DFT results

At the r²SCAN level, trigonal TaSi<sub>4</sub>C<sub>5</sub> (space group No. 156) (remark: doubtful: the cell is unstable against strain in DFT) shows a c<sub>11</sub> of 469.9 GPa, a c<sub>12</sub> of 108.4 GPa, a c<sub>13</sub> of 80.88 GPa, a c<sub>33</sub> of 499.8 GPa and a c<sub>44</sub> of -190.7 GPa.

According to rVV10, cubic TiIr<sub>2</sub>Al (space group No. 225) (remark: doubtful: the cell is unstable against strain in DFT) has a c<sub>11</sub> of 51.39 GPa, a c<sub>12</sub> of 299.4 GPa and a c<sub>44</sub> of 102.5 GPa.